Simulation summary

r2SCAN+rVV10 with HSE06 band edges run on 1T-PtS2, selenium substituting for sulfur, growth conditions giving the lowest defect formation energy finished: E_f(q = 0, E_F = E_VBM) = 0.02 eV
r2SCAN+rVV10 run on NaUBr4 in C2/m finished: μ_U = 2.74 Bohr magnetons
HSE06 run on Rb2TiSi3O9(10-10) surface in P6_3/m, terminated by half a plane of O over O, from the bulk band edges finished: VBM depth below vacuum = 7.26 eV
r2SCAN run on Ge0.633Sn0.367 in Fd-3m, random mixed crystal finished: formation energy per atom = 0.06 eV/atom
r2SCAN with HSE06 band edges run on Ge(SeO3)2 in Pa-3, O vacancy, in the growth that favours it most finished: formation energy ΔE_f with the Fermi level at the center of the bandgap = 1.68 eV
r2SCAN run on Ti2Mo2Ru in I4/mmm, (001) surface, ending in half a plane of Ru over Ti finished: surface formation energy = 2.91 J/m2
HSE06 run on CdIn4P4Se in R3m, O on P's site, site 3a at 0 0 0.05 finished: (1+/0) thermodynamic transition level above the valence band edge = 1.25 eV, (1+/0) thermodynamic transition level below the conduction band edge = 0.00 eV
r2SCAN run on LaInWO6(10-10) surface in P-31c, terminated by In (out of InW) over 2 O, 2 O, W (out of InW) and 2 O finished: surface formation energy = 1.05 J/m2
r2SCAN with HSE06 band edges run on Ba3Al(BO3)3 in R-3, potassium substituting for barium (remark: further charges may be stable) finished: zero-phonon line for electron capture in charge state 0 = 4.99 eV, Franck–Condon shift for electron capture at charge 0 = 1.16 eV, ⟨ħω⟩ (e⁻ capture, initial q = 0) = 85 meV, lower bound on the electron–phonon coupling strength (Huang–Rhys S) for electron capture at defect charge 0 = 13.7, classical ΔE_b for nonradiative electron capture at charge 0 = 3.15 eV, PL band maximum ħω_max for radiative capture of a CBM electron in charge state 0 = 3.83 eV
HSE06 run on RuAsSe in P2_1, antimony substituting for selenium, at (0.35, 0.88, 0.88), Wyckoff 2a (remark: further charges may be stable) finished: (0/1-) thermodynamic transition level above the valence band edge = 0.30 eV, (0/1-) thermodynamic transition level below the conduction band edge = 1.39 eV
HSE06 run on Ca3(BO3)2 in R-3c, silicon substituting for boron finished: (1+/0) thermodynamic transition level above the valence band edge = 3.57 eV, (1+/0) thermodynamic transition level below the conduction band edge = 3.18 eV, (0/1-) thermodynamic transition level above the valence band edge = 3.73 eV, (0/1-) thermodynamic transition level below the conduction band edge = 3.02 eV
r2SCAN with HSE06 band edges run on monoclinic ZrO2 in P21/c, Si on O's site, site 4e at 0.43 0.17 0.66 (remark: further charges may be stable) finished: (4+/2+) thermodynamic transition level above the valence band edge = 3.34 eV, (4+/2+) thermodynamic transition level below the conduction band edge = 1.87 eV, (2+/0) thermodynamic transition level above the valence band edge = 4.18 eV, (2+/0) thermodynamic transition level below the conduction band edge = 1.03 eV, (0/2-) thermodynamic transition level above the valence band edge = 4.60 eV, (0/2-) thermodynamic transition level below the conduction band edge = 0.60 eV